Calculated properties

[GGA-PBE] CaGa2P2 (space group P63/mmc), +2.4% biaxial strain in the (0001) plane: ε⊥ (normal to the (0001) plane) = -1.202 %
[GGA-PBE] NbZrN2 (space group P-6m2), biaxial ε∥ = +3%, (0001) plane: ε⊥ (normal to the (0001) plane) = -1.592 %